Simulation summary

## amorphous InGaZnO4 generated with a cooling rate of 270 K/ps, Zn atom (bonded to 4 O at 1.97 to 2.06 Å), undefected host, quenched structure no. 4
r2SCAN meta-GGA results
remark: such values missed their lab check; a learned potential made the glass
⁶⁷Zn C_Q: 17.1 MHz
electric-field-gradient (EFG) asymmetry η: 0.38